Calculated properties

Formula	Symmetry	Case	Theory	Calculated minimum direct band gap [eV]	Reciprocal of the direction-averaged inverse hole effective mass [mₑ]
orthorhombic InSbTe3	No. 62	2D form, 2-layer	HSE06+D3(BJ)	1.376	0.357